Computed values

* InBO2 (space group P1, No. 1): DFT-r2SCAN net moment 0.0 μB per atom
* Ba2NbSbO6 (space group R3): DFT-r2SCAN net moment 0.0 μB per atom
* TaCu3Po4 (space group Fmm2, No. 42): DFT-r2SCAN net moment 0.0 μB per atom
* Fe3Ga2Te3 (space group P-3m1): DFT-r2SCAN (remark: the magnetic order is undecided) net moment 0.9 μB per atom
* Be2VN3 (space group P1, No. 1): DFT-r2SCAN net moment 0.0 μB per atom
* Ca2Sn3O8 (space group C2/m, No. 12): DFT-r2SCAN net moment 0.0 μB per atom
* tetratitanium heptoxide (space group C2/m, No. 12): DFT-r2SCAN net moment 0.0 μB per atom
* Zr3W2N8 (space group Cmce): DFT-r2SCAN net moment 0.0 μB per atom
* rock-salt ZrN (space group Fm-3m): DFT-r2SCAN net moment 0.0 μB per atom
* TlYTe4 (space group I4/mcm, No. 140): r²SCAN+rVV10 net moment 0.0 μB per atom
* Be2Si9S20 (space group P-42m, No. 111): DFT-HSE06 net moment 0.0 μB per atom
* CuCrO2 (space group P63/mmc): r²SCAN+U net moment 0.0 μB per atom
* Li2Mg2S3 (space group P63/mmc): HSE06+D3 net moment 0.0 μB per atom
* ScZr4C4O (space group R3m, No. 160): DFT-r2SCAN net moment 0.0 μB per atom
* CuIrTe2 (space group P-3m1, No. 164): DFT-PBEsol net moment 0.0 μB per atom
* Sc2GeTe (space group R-3m, No. 166): DFT-r2SCAN net moment 0.0 μB per atom
* LiPdH (space group P4/mmm, No. 123): DFT-r2SCAN net moment 0.0 μB per atom
* sodium orthoniobate (space group C2/m, No. 12): r²SCAN+rVV10 net moment 0.0 μB per atom
* AcCrO4 (space group P21/c): r²SCAN+U net moment 0.2 μB per atom
* Pb4MgSe5 (space group I4, No. 79): r²SCAN+rVV10 net moment 0.0 μB per atom
* Ga4V2O11 (space group R32): r²SCAN+D4 net moment 0.0 μB per atom
* Ba3AgBi4O12 (space group Im-3m, No. 229): DFT-r2SCAN net moment 0.0 μB per atom
* Y2AlTeSeBr5 (space group C2, No. 5): DFT-r2SCAN net moment 0.0 μB per atom
* Re9Ir (space group Amm2, No. 38): DFT-r2SCAN net moment 0.0 μB per atom
* α-rhombohedral boron: DFT-HSE06 net moment 0.0 μB per atom
* ordered In0.25Ga0.75Sb (space group P-43m, No. 215): r²SCAN+rVV10 net moment 0.0 μB per atom
* ScOs2B (space group Cmcm, No. 63): DFT-r2SCAN net moment 0.0 μB per atom
* half-Heusler TaIrSn: DFT-HSE06 net moment 0.0 μB per atom
* KB3Se5 (space group Pna21, No. 33): DFT-r2SCAN net moment 0.0 μB per atom
* Po2Te3 (space group R-3m, No. 166): DFT-PBEsol net moment 0.0 μB per atom
* BeGe4O9 (space group C2/m, No. 12): DFT-HSE06 net moment 0.0 μB per atom
* TaWNi2B2 (space group P21/m, No. 11): DFT-r2SCAN net moment 0.0 μB per atom